DFT results

- the reaction SiH2Br* → SiH2* + Br* on Si-terminated TaSi2(10-12): optB88-vdW//rev-vdW-DF2 (remark: the same calculation in rev-vdW-DF2 missed its lab check) intrinsic activation energy of the surface step, from the adsorbed reactant 0.10 eV
- elementary step H2* → 2H* on Ru(0001) with an O precoverage of 11.8 × 10¹⁴ atoms/cm², A = 1.02 nm²: rev-vdW-DF2 (remark: this method missed its lab check on clean surfaces' barriers; a stray imaginary mode, so a lower structure may lie near) intrinsic activation energy of the surface step, from the adsorbed reactant 0.26 eV
- reaction Ru(Me-amd)2(CO)2* → Ru(CH3NC(CH3)NCH2)(Me-amd)(CO)2* + H* on Al-terminated RuAl(100), Me-amd: N,N'-dimethylacetamidinate: r²SCAN+rVV10//rev-vdW-DF2 (remark: the same calculation in rev-vdW-DF2 missed its lab check) intrinsic activation energy of the surface step, from the adsorbed reactant 1.66 eV, Ea,app (from the gas-phase reactant) -0.57 eV
- reaction Ni(iPr-dad)2* → Ni(CH3CH(CH3)NCHCHNC(CH3)CH3)(iPr-dad)* + H* on Al/Ni-terminated NiAl(110) precovered with 12.2 Al per nm², 1.64 nm² cell, iPr-dad: 1,4-diisopropyl-1,4-diazabutadiene: rev-vdW-DF2 (remark: this method missed its lab check on clean surfaces' barriers) intrinsic activation energy of the surface step, from the adsorbed reactant 0.68 eV, Ea,app (from the gas-phase reactant) -0.51 eV
- the reaction Al(CH3CH(CH2)CH3)2(CH3)* → Al(CH3CH(CH2)CH3)2* + CH3* on Al-terminated Al3Ta(110): optB88-vdW//rev-vdW-DF2 (remark: the same calculation in rev-vdW-DF2 missed its lab check; a bond is so stretched that an adsorbate may be little more than its pieces) intrinsic activation energy of the surface step, from the adsorbed reactant 0.53 eV
- the reaction Rh(EtCp)* → Rh(cyclo[C(CHCH3)CHCHCHCH])* + H* on Rh(111) precovered with 4.0 N per nm², 1.01 nm² cell: RPBE//rev-vdW-DF2 intrinsic activation energy of the surface step, from the adsorbed reactant 1.42 eV, reverse Ea relative to isolated adsorbed products 0.61 eV
- elementary step cyclo[CH(SiCl)CHCHCHCH]* → c-C5H5* + SiCl* on the nickel-terminated δ-Ni2Si(100) surface (cell with b < a < c): r²SCAN+rVV10//rev-vdW-DF2 (remark: the same calculation in rev-vdW-DF2 missed its lab check) intrinsic activation energy of the surface step, from the adsorbed reactant 0.67 eV
- the reaction CHCHC* → CHC* + CH* on Al-terminated γ-TiAl(110): rev-vdW-DF2 (remark: this method missed its lab check) intrinsic activation energy of the surface step, from the adsorbed reactant 0.46 eV
- the reaction SiI3N(C(CH3)(NCH(CH3)2))(CH(CH3)2)* → iPr-amd* + SiI3* on Ni/Si-terminated NiSi(111), iPr-amd: N,N'-diisopropylacetamidinate: RPBE//rev-vdW-DF2 (remark: a lower, chelated state may have been missed; only an estimate, as no saddle converged; the reactant is unbound in this method, so this means little) intrinsic activation energy of the surface step, from the adsorbed reactant 0.49 eV
- the reaction Al(Me-amd)Cl2* → Al(Me-amd)Cl* + Cl* on Al-terminated θ-CuAl2(001), Me-amd: N,N'-dimethylacetamidinate: optB88-vdW//rev-vdW-DF2 (remark: the same calculation in rev-vdW-DF2 missed its lab check) intrinsic activation energy of the surface step, from the adsorbed reactant 0.43 eV, Ea,app (from the gas-phase reactant) -1.60 eV
- reaction SiFI* → SiI* + F* on Si-terminated ZrSi2(021) (axes c < a < b): r²SCAN+rVV10//rev-vdW-DF2 (remark: the same calculation in rev-vdW-DF2 missed its lab check) intrinsic activation energy of the surface step, from the adsorbed reactant 0.74 eV
- adsorbed-state conversion of Ti(NH)I3 into Ti(HI)NI2 on (100)-oriented TiN with nitrogen/titanium surface termination: optB88-vdW//rev-vdW-DF2 (remark: the same calculation in rev-vdW-DF2 missed its lab check) intrinsic activation energy of the surface step, from the adsorbed reactant 2.52 eV